Calculated properties

Calculations on C5H6ClN3O (P21/c) with r2SCAN+rVV10 yield a number of 2p electrons per carbon atom in filled states of 2.4, a mean energy of the filled carbon 2p states measured from the valence band edge of -5.95 eV, a number of 1s electrons per hydrogen atom in filled states of 0.6, a mean energy of the filled hydrogen 1s states measured from the valence band edge of -6.36 eV, a number of 2p electrons per oxygen atom in filled states of 4.1 and a mean energy of the filled oxygen 2p states measured from the valence band edge of -5.03 eV.

With r2SCAN+rVV10, we obtain for Cs3InBi2 (Ibam) a number of 5p electrons per cesium atom in filled states of 6.0, a mean energy of the filled cesium 5p states measured from the valence band edge of -9.77 eV, a number of 5s electrons per indium atom in filled states of 1.2, a mean energy of the filled indium 5s states measured from the valence band edge of -4.86 eV, a number of 5p electrons per indium atom in filled states of 1.9 and a number of 6s electrons per bismuth atom in filled states of 1.7.